Calculated properties

Q: What does HSE06+D3(BJ) give for tetragonal HfNI (space group #129)?
A: The calculated smallest direct gap is 3.294 eV.

Task: estimate the HSEsol result for tetragonal Mg4GeSe5 (space group #87).
Answer: volume 20.4 Å³ per atom

Task: estimate the DFT-LDA result for monoclinic CdAg2SiSSe3 (space group #8) (biaxially strained by +1% in the (001) plane).
Answer: calculated band gap 0.20 eV

Task: estimate the PET-OMat-S+D3(BJ) (machine-learned potential) result for monoclinic Sc4N2O3 (space group #12) (remark: without LO-TO splitting).
Answer: highest zone-center phonon frequency 771 cm⁻¹

Task: estimate the RS-DDH result for RbYO2 (space group P63/mmc) (on the lattice of CsYO2).
Answer: calculated smallest direct gap 5.504 eV

Task: estimate the HISS result for trigonal AlMo3CN (space group #164).
Answer: density of states within about 0.4 eV of the Fermi level 0.541 states/eV per atom

Task: estimate the B3PW91 result for tetragonal CuNaS (space group #129).
Answer: calculated band gap 1.95 eV

Task: estimate the PBEsol+DMFT result for tetragonal Al3Co4W (space group #139).
Answer: largest lasting moment of a d shell in the paramagnet 0.401 μB, largest instantaneous moment of a d shell 1.411 μB and mass enhancement of the quasiparticles 1.728